Simulation summary

Formula & Space group & System & Theory & Remark & Result \\
\hline
amorphous indium-zinc oxide (5:1 In:Zn) & - & O atom (bonded to 2 In and 1 Zn; 1.77 Å from the defect) at interstitial H (charge +1; as a hydroxyl; nearest metals Zn at 2.3 Å, In at 2.4 Å, In at 2.4 Å, In at 2.6 Å and In at 3.7 Å) & r2SCAN meta-GGA & not checked against measurements; a learned potential made the glass; without the cell's charged background, about 0.2 eV higher per unit of positive charge; with the core hole its sign may differ & initial-state O 1s binding-energy shift (relative to its element's mean in the defect-free film) -0.17 eV; initial-state O 1s binding-energy shift (relative to the same atom without the defect) 0.30 eV \\
ferroelectric orthorhombic HfO2 & - & La–H complex (La_Hf–H_i), charge +1, spin 1/2, about C1 symmetry, nucleus: Hf with 7 O at 2.02 to 2.29 Å, 2.09 Å from the atom with the most spin & PBEsol on HSE06 geometries & a lower, rearranged state exists; the electron may be partly the host's own; the isotropic part lacks core polarization & isotropic ¹⁷⁷Hf hyperfine coupling a -16.9 MHz; axial ¹⁷⁷Hf hyperfine coupling b (A∥ = a + 2b) -0.80 MHz \\
HfC & Fm-3m, No. 225 & migration of the Al interstitial & r2SCAN meta-GGA & not checked against measurements & migration barrier (in all three dimensions) 2.25 eV; solution energy at the highest saddle (against bulk Al) 8.50 eV \\
4H-SiC & P63mc & Pd on C's site, 4H polytype, hexagonal (h) C site, neutral, 1e20 defects/cm³ & r2SCAN + T-matrix and Boltzmann transport & this method missed its lab check & mean phonon-defect scattering rate (2 THz) 2.1 ns⁻¹; mean phonon-defect scattering rate (3 THz) 59 ns⁻¹; mean phonon-defect scattering rate (4 THz) 330 ns⁻¹; mean phonon-defect scattering rate (6 THz) 80 ns⁻¹; mean phonon-defect scattering rate (8 THz) 120 ns⁻¹; mean phonon-defect scattering rate (12 THz) 130 ns⁻¹ \\